First-principles data

Pd$_{5}$PtGeSi$_{2}$ (Amm2, #38) was studied in PET-OMat-S (machine-learned potential), where its K$_{0}$ equals 160 GPa.